According to r2SCAN+rVV10, Ga-doped m-Hf0.5Zr0.5O2 (P21/c), 6.25 cat% Ga, with 1.56% compensating O vacancies (-1% biaxial strain relative to the polar phase's (001) plane, lowest-energy orientation for this phase, one Hf15Zr15Ga2O63 SQS cell) has a mean net Bader charge of Ga of 2.00 e, a mean net Bader charge of Hf of 2.71 e, a mean net Bader charge of Zr of 2.68 e and a mean net Bader charge of O of -1.35 e.